DFT results

Within optB88-vdW//rev-vdW-DF2, the reaction MoH2Cp2* → MoH2(Cp)* + (Cp)* on Mo(110) precovered with 1.7 (Cp) per nm² (1.75 nm² cell) (remark: the same calculation in rev-vdW-DF2 missed its lab check on clean surfaces' barriers; the barrier may be far too high, as the path may not begin at the reactant's lowest pose) is found to have a reaction barrier measured from the adsorbed reactant of 0.95 eV and an E_a,app (from the gas-phase reactant) of -3.05 eV.